rhombohedral InN4Sc3 [R-3m] was studied in GGA-PBE, where its hole eff. mass (directional harmonic avg.) equals 0.405 m_0.
Within GGA-PBE, orthorhombic In3Ni3Sb2 [Pmm2] (on the lattice of Ag3In3Sb2) is found to have a calculated electronic band gap of 0.00 eV.
trigonal CN2NbW2 [P3m1] was studied in PET-OMat-S (machine-learned potential), where its VRH shear modulus G equals 31.85 GPa, its Young's modulus E in the Hill approximation equals 91.70 GPa, its elastic stiffness c11 equals 288.9 GPa, its elastic stiffness c12 equals 205.2 GPa, its elastic stiffness c13 equals 210.2 GPa and its elastic stiffness c33 equals 530.3 GPa.
Within MACE-MPA-0 (machine-learned potential), InGa3As3Sb [Amm2] is found to have a volume per atom of 26.7 Å³ per atom.
trigonal La2O6ScY [P3m1] was studied in SevenNet-l3i5 (machine-learned potential) (remark: without LO-TO splitting), where its highest Γ-point phonon frequency equals 568 cm⁻¹.
Within DFT-LDA, TaMoS3Se [P3m1] (+1% biaxial strain in the (0001) plane) is found to have a DOS near EF (about ±0.2 eV) of 0.426 states/eV per atom.
antifluorite lithium telluride [Fm-3m] was studied in PW91, where its hole eff. mass (directional harmonic avg.) equals 0.471 m_0.
Within GGA-PBEsol, B2 AuZn [Pm-3m] (at 5 GPa) is found to have a DOS near EF (about ±0.2 eV) of 0.233 states/eV per atom, a Fermi-surface average of vF of 14.62 10⁵ m/s, a Drude plasma energy ħω_p averaged over directions of 9.617 eV and a bulk resistivity × MFP, directional mean of 8.000 10⁻¹⁶ Ω m².
Within GGA-PBE, CaMnSi [P4/nmm] (+1.5% uniaxial strain along [001]) is found to have a total magnetic moment per atom of 0.66 μB per atom.
orthorhombic Be3CdHgSe5 [Imm2] (+2.4% uniaxial strain along [100]) was studied in GGA-PBE, where its lattice parameter a equals 3.966 angstrom, its unit-cell edge length b equals 3.870 angstrom, its cell length c equals 28.77 angstrom, its calculated density equals 5.528 g/cm^3, its average nearest-neighbour interatomic distance equals 2.362 angstrom and its min. Hg–1NN distance equals 2.672 angstrom.
tetragonal GeSb8Si3Zn4 [P-4] was studied in DFT-LDA, where its ΔEf equals 0.05 eV/atom.
Within GGA-PBEsol, tetragonal GeLi2PbS4 [I-4] (-3% biaxial strain in the (001) plane) is found to have an average electron effective mass of 0.82 m_0.
Within GGA-PBEsol, Mo2Si5C7 [R3m] (at 4 GPa) is found to have a lattice parameter a of 3.072 angstrom, a cell length c of 55.38 angstrom, a calculated density of 4.582 g/cm^3, an average nearest-neighbour interatomic distance of 1.898 angstrom, a min. Si–1NN distance of 1.874 angstrom and a largest Si–ligand distance in the first coordination shell of 1.901 angstrom.
Within HSE06@PBE, hexagonal AsBGaN [P-6m2] (+2% uniaxial strain along [11-20], other dimensions held) is found to have a calculated smallest direct gap of 1.258 eV.
Within GGA-PBE, rhombohedral AsGa2P [R3m] is found to have a VRH shear modulus G of 45.66 GPa, a Young's modulus E in the Hill approximation of 112.0 GPa, an elastic stiffness c11 of 136.4 GPa, an elastic stiffness c12 of 38.16 GPa and an elastic stiffness c13 of 30.01 GPa.
rhombohedral Cd3Hg2Te5 [R3m] (-1% biaxial strain in the (100) plane) was studied in Stillinger-Weber (force field), where its volume per atom equals 33.5 Å³ per atom.
Within GGA-PBEsol, Ge3Si [C2/m] (+0.8% biaxial strain in the (100) plane) is found to have a lattice parameter a of 7.949 angstrom, a unit-cell edge length b of 8.013 angstrom, a cell length c of 6.933 angstrom, a calculated density of 4.546 g/cm^3, an average nearest-neighbour interatomic distance of 2.409 angstrom and a min. Ge–1NN distance of 2.417 angstrom.
Within GGA-PBE, tetragonal NbSe8Ta [P422] is found to have a lattice parameter a of 5.992 angstrom, a cell length c of 6.478 angstrom, a calculated density of 6.465 g/cm^3, an average nearest-neighbour interatomic distance of 2.599 angstrom, a min. Se–1NN distance of 2.575 angstrom and a largest Se–ligand distance in the first coordination shell of 2.694 angstrom.
Within PET-OMAD-S+D3(BJ) (machine-learned potential), cesium silver antimony chloride double perovskite (+1% biaxial strain in the (110) plane) is found to have a strain energy of 0.825 meV per atom and an average in-plane stress (tensile positive) of 0.456 GPa.
Pb2SSe [P4/nmm] was studied in r²SCAN (remark: doubtful: it includes the strain energy of another functional's geometry), where its ΔEf equals -0.67 eV/atom.
hexagonal Al3C5Nb3 [P63/mmc] was studied in r²SCAN, where its volume per atom equals 11.2 Å³ per atom.
Within r2SCAN+rVV10, tetragonal GeSiSn2 [P-4m2] (+0.5% biaxial strain in the (001) plane) is found to have a volume per atom of 27.9 Å³ per atom.
Within r²SCAN, rhombohedral Cd3S2Se [R3] is found to have a ΔEf of -0.78 eV/atom.
monoclinic magnesium zirconate [Cm] (-1.2% biaxial strain in the (001) plane) was studied in GGA-PBE, where its calculated smallest direct gap equals 3.021 eV.
Within DFT-LDA, In6N2As3Sb [P3m1] (-3% uniaxial strain along [11-20]) is found to have an average Poisson strain of 1.040 %.
rhombohedral Bi2FeO6Sc [R3] (+0.75% biaxial strain in the (0001) plane) was studied in GGA-PBEsol (remark: not the ground state), where its total magnetic moment per atom equals 0.50 μB per atom.
ZrMoSi2 [Pmm2] (on the lattice of TiMoSi2) was studied in r²SCAN, where its average nearest-neighbour interatomic distance equals 2.572 angstrom and its mean bond length between the Zr site and its 12 nearest neighbours equals 2.792 angstrom.
Within GLLB-SC, monoclinic Al2GaN2P [P21] is found to have an average electron effective mass of 0.26 m_0.
rhombohedral KS2Y [R-3m] (at 2 GPa) was studied in GGA-PBE, where its volume change equals -4.089 %.
hexagonal hafnium nitride [P63/mmc] (+1.2% uniaxial strain along [0001]) was studied in GGA-PBEsol, where its lowest zone-center optical phonon frequency (negative if imaginary) equals 128.0 cm⁻¹.
monoclinic Ge3N8Si3 [Pm] (+0.75% biaxial strain in the (001) plane) was studied in HSE06@PBE, where its calculated smallest direct gap equals 4.824 eV.
Within GGA-PBEsol, a two-dimensional (2D) nanosheet of SSeSnZn (-2% uniaxial strain in its plane, at right angles to a shortest lattice vector) is found to have an in-plane transverse strain of 0.568 %.